NiYbC2 (Amm2), neutral missing C atom, pure-element reservoirs, 32-atom supercell
functional: DFT (LDA)
remark: doubtful: it includes the strain energy of another functional's geometry
defect formation energy: 2.06 eV

Sb2STe2 (Cm), neutral native S interstitial, pure-element reservoirs, 30-atom supercell
functional: optB88-vdW
remark: doubtful: it includes the strain energy of another functional's geometry
defect formation energy: 1.38 eV

Sn2Ge11Si3 (Pm), neutral antisite Si on the Ge sublattice (site 5 of 11), pure-element reservoirs, 32-atom supercell
functional: AM05
remark: doubtful: it includes the strain energy of another functional's geometry
defect formation energy: 0.13 eV

NiBa4O6 (R-3c), neutral missing O atom, pure-element reservoirs, 44-atom supercell
functional: DFT-PBEsol
defect formation energy: 1.94 eV

Ru2Zr3Si4 (C2/m), neutral H interstitial, pure-element reservoirs, 27-atom supercell
functional: PET-OMAD-S (machine-learned potential)
defect formation energy: 0.04 eV

Si8C7Ge (Pmm2), neutral missing C atom (site 5 of 5), pure-element reservoirs, 64-atom supercell
functional: PET-OMAD-S (machine-learned potential)
remark: doubtful
defect formation energy: 3.58 eV

TiVCSi (Pmm2), neutral C interstitial, 32-atom cell, from the pure elements
functional: DFT-r2SCAN
defect formation energy: 0.25 eV

Al3Ga3InSb7 (P1), neutral missing Al atom (site 3 of 3), pure-element reservoirs, 28-atom supercell
functional: DFT-PBEsol
remark: doubtful
defect formation energy: 2.09 eV